Crystal	Symmetry	Case	Theory	Remark	Result
bare AlN(11-20)	-	neutral Ga atom on Al's site, A_cell = 1.07 nm²	r²SCAN+rVV10	-	mean length of the Ga atom's bonds to the host (in the top atomic layer) 1.87 Å; mean length of the Ga atom's bonds to the host (in the second atomic layer) 1.94 Å; mean length of the Ga atom's bonds to the host (in the third atomic layer) 1.95 Å; mean length of the Ga atom's bonds to the host (in the fourth atomic layer) 1.94 Å; mean length of the Ga atom's bonds to the host (in the fifth atomic layer) 1.94 Å
Th segregated at the Σ7 (321)[-111] symmetric tilt grain boundary in fcc Ir	-	substitutional at the most open Ir site, one solute per 0.83 nm²	r2SCAN	this method missed its lab check	segregation energy relative to a substitutional site in bulk Ir (negative = favorable segregation) -2.26 eV
amorphous phase of InGaZnO4 (270 K/ps quench)	-	O atom (bonded to 1 In, 2 Ga and 1 Zn at 1.90 to 2.47 Å), quenched sample no. 1, free of defects	r2SCAN	such values missed their lab check; a learned potential made the glass	¹⁷O NMR quadrupolar coupling parameter C_Q 2.63 MHz; asymmetry parameter η of the electric field gradient tensor 0.45
Ir_2/Gr	-	best structure from the search, no reaction with the substrate	r²SCAN+rVV10	this method missed its lab check	average adatom–adatom binding energy per atom of the cluster, isolated-adatom reference (positive = attractive) 1.59 eV; reaction energy for cluster(N) → cluster(N−1) + isolated adatom, all adsorbed 3.18 eV; energy per atom above the bulk-metal reference 4.81 eV; energy released per atom on forming the adsorbed cluster from free gas-phase atoms (positive if exothermic) 2.77 eV
α-quartz silicon(IV) oxide	P3_221	pair made of B substituting for Si and P substituting for Si (B_Si–P_Si), minimum-energy configuration at every charge state	HSEsol	the supercell may bias an open shell's anisotropy; not checked against measurements	lowest diagonal component of the elastic dipole tensor in its principal axes, for charge state +1 and a Fermi level at the valence band edge (positive if it swells the crystal) -8.4 eV; P2 (principal elastic dipole components ordered P1 ≤ P2 ≤ P3, positive = expansive), q = +1, EF = E_VBM -5.5 eV; highest principal component of the elastic dipole tensor, P_max (charge state +1, Fermi level at the valence band maximum, positive for expansion of the host) -1.8 eV
gas-phase dissociative electron attachment e⁻ + isoprene → CH3CCH2⁻ + C2H3	-	parent molecule: 2-methyl-1,3-butadiene	ωB97M-V//ωB97X-D3(BJ)	not checked against measurements	reaction threshold energy from thermochemistry at 0 K 4.13 eV
(31-41) twin boundary in TaN of WC structure type	-	-	RPBE	not checked against measurements	ideal work of separation 2.71 J/m^2
single Ag atom on S-deficient freestanding monolayer 1H-WS2, one S atom removed from the top surface	-	at the site where it settles coming from above, 80 atoms per repeat unit of the sheet	r²SCAN+rVV10	-	energy of the highest occupied state referenced to the atom-side vacuum level -4.66 eV; LUMO energy relative to the vacuum level on the atom's side -4.26 eV
electron-impact fragmentation of CF3SO3H gas into the cation CF2SO2OH⁺ and the atomic anion F⁻	-	parent molecule: trifluoromethanesulfonic acid	PBE0-D3(BJ)//ωB97X-D3(BJ)	not checked against measurements	reaction threshold energy from thermochemistry at 0 K 10.88 eV
clean Pt(111) surface	-	one impact of a neutral 6.8 eV Xe atom, approach at 30° from perpendicular, extrapolated incoming path passing two first-layer Pt atoms at 1.73 and 1.21 Å, target temperature 0 K	r²SCAN molecular dynamics	not checked against measurements; one trajectory, not a mean	final number of broken substrate bonds 0.00
one Pd adatom on free-standing monolayer 1H-MoS2 with a 21.8° pentagon-heptagon tilt boundary containing S-S bonds	-	adsorption configuration, supercell of 120 atoms excluding the adatom	r²SCAN+rVV10	the cell has a second, opposite boundary; the spin state depends on the k-mesh	energy of the highest occupied state referenced to the atom-side vacuum level -5.50 eV; LUMO energy relative to the vacuum level on the atom's side -5.44 eV
interstitial O in amorphous In-Ga-Zn-O with an In:Ga:Zn atomic ratio of 5:1:3	-	at a site where it rests at charge 0 as a peroxide ion, with O bonded to Zn at 2.02 Å, Zn at 2.03 Å, In at 2.40 Å, and O bonded to In at 2.13 Å, In at 2.14 Å	HSE06	a learned potential made the glass; not checked against measurements, and a related check on crystals missed; one site in one model; includes a lasting rearrangement of the glass	charge-state transition level (0/2-) referenced to the VBM 1.33 eV
Ag (metallic silver)	Fm-3m	substitutional Si on the Ag site at the 1/2⟨110⟩ edge dislocation, slip vector 1/2⟨110⟩ on (111), line sense along ⟨112⟩, one defect per 9.9 Å of dislocation length	r²SCAN on PBEsol geometries	this method missed its lab check	dislocation binding energy Eb (Eb > 0 means attraction) 0.24 eV
hydrogenated a-SiCN containing 39 atom % H (Si36N22C28H54 supercell)	-	reaction Si-C + H2 → Si-H + H-C of one molecule with one Si-C bond, for a single 1.89 Å bond selected for a low-lying final state, target Si attached to 1 H, 1 N and 2 C, leaving C to 1 H and 3 Si at 90°, 110° and 146° to the bond	transition-state theory on r²SCAN+rVV10	not checked against measurements; the glass is a bond-switching model; no tunnelling or back reaction	log10 of the pre-exponential factor in s⁻¹ at 900 °C, including the zero-point contribution 8.6
gas-phase ion-pair formation e⁻ + SiH2Et → SiHEt⁺ + H⁻ + e⁻	-	-	r²SCAN-D4//ωB97X-D3(BJ)	not checked against measurements	reaction threshold energy from thermochemistry at 0 K 10.20 eV
gas-phase dissociative ionization e⁻ + PbMe → Pb + CH3⁺ + 2 e⁻	-	-	ωB97M-V//ωB97X-D3(BJ)	not checked against measurements; an atom's spin-orbit lowering may be too small	reaction threshold energy from thermochemistry at 0 K 11.36 eV